First-principles data

When amorphous Si50Na35K15 oxide is calculated with r2SCAN+rVV10 (remark: a learned potential made the glass; the cells have voids), the density is 2.37 g cm⁻³.
When 43.1MgO-19.8Al2O3-37.1SiO2 glass (mol%) is calculated with r2SCAN+rVV10 (remark: a learned potential made the glass), the harmonic phonon specific heat at 100 K is 0.261 J/(g K), the harmonic phonon specific heat at 150 K is 0.438 J/(g K), the harmonic phonon specific heat at 200 K is 0.587 J/(g K), the harmonic phonon specific heat at 250 K is 0.707 J/(g K), the harmonic phonon specific heat at room temperature is 0.803 J/(g K) and the harmonic phonon specific heat at 400 K is 0.938 J/(g K).
We ran r2SCAN+rVV10 on Al0.82Si0.12Hf0.06O0.636N0.636 glass (remark: a learned potential made the glass) and found that its harmonic phonon specific heat at 100 K is 0.178 J/(g K), its harmonic phonon specific heat at 150 K is 0.320 J/(g K), its harmonic phonon specific heat at 200 K is 0.450 J/(g K), its harmonic phonon specific heat at 250 K is 0.559 J/(g K), its harmonic phonon specific heat at room temperature is 0.646 J/(g K) and its harmonic phonon specific heat at 400 K is 0.768 J/(g K).
We ran r2SCAN+rVV10 on Ge44Sb21Se12S23 glass (remark: a learned potential made the glass) and found that its density is 4.74 g cm⁻³.
We ran r2SCAN+rVV10 on amorphous Si86B14 oxide (remark: a learned potential made the glass) and found that its density is 2.174 g cm⁻³, its Young's modulus is 59.010 GPa, its average number of nearest neighbors per cation is 3.862, its mean bond length ⟨d⟩ is 1.594 Å and its energy of formation from the elements is -2.917 eV/atom.
When 19.1Sc2O3-35.5TiO2-32.9ZrO2-12.5La2O3 glass (mol%) is calculated with r2SCAN+rVV10 (remark: a learned potential made the glass; this method failed its lab check; its conductivities tend to be low), the AF thermal conductivity at 600 K is 1.13 W m-1 K-1.
When amorphous Ga37Mg29In28Sn6 oxide is calculated with r2SCAN+rVV10 (remark: a learned potential made the glass), the density is 5.382 g cm⁻³, the Young's modulus is 116.734 GPa, the average number of nearest neighbors per cation is 5.048, the mean bond length ⟨d⟩ is 2.027 Å and the energy of formation from the elements is -2.140 eV/atom.
We ran r2SCAN+rVV10 on Si0.61Mg0.39O1.054N0.37 glass (remark: a learned potential made the glass) and found that its density is 2.805 g cm⁻³, its Young's modulus is 120.987 GPa, its average number of nearest neighbors per cation is 4.328, its mean bond length ⟨d⟩ is 1.839 Å and its energy of formation from the elements is -2.453 eV/atom.
We ran r2SCAN with HSE06's shift on amorphous Al59Si41 oxide (remark: a learned potential made the glass) and found that its calculated E_Tauc is 6.141 eV and its index of refraction at 633 nm is 1.576.
We ran r2SCAN+rVV10 on 42.7La2O3-16.2Ta2O5-29.1HfO2-12Bi2O3 glass (mol%) (remark: a learned potential made the glass; this method failed its lab check; its conductivities tend to be low) and found that its AF thermal conductivity at 600 K is 0.779 W m-1 K-1.
When interstitial Ca in amorphous Al2O3 is calculated with HSE (remark: this method missed its lab check; a learned potential made the glass; only 2 of 6 sites gave a value), the σ of the vertical level E − EV over sites, q = +1 → +2 is 0.53 eV and the σ of the vertical level E − EV over sites, q = 0 → +1 is 0.08 eV.
When Cu on Si's site in amorphous Si2N2O (mean over sites) is calculated with HSE (remark: this method missed its lab check in oxides; a learned potential made the glass), the vertical (Franck–Condon) 0 → -1 transition level above the VBM is 1.78 eV, the unrelaxed charge transition level, energy below E_CBM, 0 → -1 in the 0 geometry is 3.00 eV, the vertical (Franck–Condon) -1 → -2 transition level above the VBM is 2.86 eV, the unrelaxed charge transition level, energy below E_CBM, -1 → -2 in the -1 geometry is 1.82 eV, the vertical (Franck–Condon) -2 → -1 transition level above the VBM is 1.25 eV and the unrelaxed charge transition level, energy below E_CBM, -2 → -1 in the -2 geometry is 3.43 eV.